DFT results

compound & symmetry & case & functional & result \\
\hline
monoclinic InPdCu & C2/m, no. 12 & - & r²SCAN & average DOS within approximately ±0.2 eV of the Fermi level 0.367 states/eV per atom; direction-averaged ω_p 7.540 eV; orientationally averaged ρλ figure of merit 8.578 10⁻¹⁶ Ω m² \\
trigonal ReVS₃Se & P3m1, no. 156 & lattice parameters set to WReS₃Se values & r²SCAN & net spin moment 0.26 μ_B/atom \\
Ta4TiC2N3 & P3m1 & - & LDA & volume per atom 10.6 Å3/atom \\
Mn2GaC & C2/m & - & PBEsol+DMFT & calculated energy gap 0.00 eV \\
ZrCu2In & Fm-3m & at 8 GPa & WC & average DOS within approximately ±0.2 eV of the Fermi level 0.310 states/eV per atom; average band velocity magnitude at E_F 7.197 10⁵ m/s \\
tetragonal HgZnMg₂S₄ & P4̄2m, no. 111 & - & r²SCANh & volume per atom 22.5 Å3/atom \\
monoclinic Pd₄HfLu₃ & Cm, no. 8 & - & r²SCAN & average DOS within approximately ±0.2 eV of the Fermi level 0.535 states/eV per atom \\
tetragonal NiTa₃ & P4/mmm, no. 123 & - & PBEsol & Debye temperature Θ_D from the average sound velocity 253.8 K \\
hexagonal Ti₆SeO₅ & P6̄2m, no. 189 & biaxially strained by +1% in the (101̄0) plane & PBEsol & volume per atom 10.8 Å3/atom \\
cubic SnCu₂Y & Fm3̄m, no. 225 & - & r²SCAN & average DOS within approximately ±0.2 eV of the Fermi level 0.256 states/eV per atom \\
cubic ordered Mg₀.₇₅Zn₀.₂₅O & Pm3̄m, no. 221 & - & HSE06 & calculated energy gap 4.18 eV \\
monoclinic Zr₃SeS₂H₃Cl₃ & Cm, no. 8 & - & MACE-MPA-0+D3(BJ) (machine-learned potential) & volume per atom 18.2 Å3/atom \\